Calculated properties

compound	space group	case	method	remark	result
yttrium zirconium oxide (Y2ZrO5)	C2/c, No. 15	ε_biax = +0.75% in the (001) plane	DFT (PBE)	-	strain-induced change in total energy 1.268 meV atom⁻¹; direction-averaged in-plane stress σ_ip (positive for tension) 1.853 GPa
MnV2O6	C2/m	at 8 GPa	DFT (LDA)	-	magnetization M 0.5 μ_B/atom
ordered PbZr0.5Hf0.5O3	P4mm, No. 99	-	DFT (PBE)	-	CBM effective mass 0.33 m_e
Sn	Pm-3m, No. 221	initialized in the R-3m phase	optB88-vdW	-	density of states within about 0.4 eV of the Fermi energy 0.618 states/eV per atom
ordered Cd0.2Mg0.8S	R3m, No. 160	-	PET-MAD-S 1.6 (machine-learned potential)	-	Voigt–Reuss–Hill shear modulus 19.22 GPa; Young's modulus (Voigt–Reuss–Hill average) 51.95 GPa; stiffness matrix element C11 86.13 GPa; stiffness matrix element C12 49.18 GPa; stiffness matrix element C13 40.19 GPa; stiffness matrix element C33 93.58 GPa
B2 TaRu	-	-	DFT (PBE)	without LO-TO splitting	maximum zone-center phonon frequency (no LO-TO splitting) 135 cm⁻¹
intermetallic RuNi	P4/mmm, No. 123	-	revPBE	-	theoretical band gap E_g 0.0 eV
VCr2Re9B4	Amm2	-	DFT (PBE)	-	magnetization M 0.0 μ_B/atom
GdFeO3-type BaZrS3	-	ε_biax = +3% in the (100) plane	DFT (r2SCAN)	doubtful	⟨ε_∞⟩ 6.617; orientationally averaged refractive index in the long-wavelength limit 2.572
MgCr3O7	R-3	-	PBE+U	-	mean atomic volume 12 Å³ per atom
Li2PbSi	P63/mmc	at 0.5 GPa	CHGNet 0.3.0 (machine-learned potential)	-	mean atomic volume 21 Å³ per atom
PbGe4Si7	Cm, No. 8	-	SevenNet-0 (machine-learned potential)	-	B_0 62 GPa